r²SCAN+D3(BJ) predicts that PbMnBr$_{2}$I$_{2}$ (No. 12) has a mean distance from the Mn site to its 6 nearest neighbours of 2.853 Å.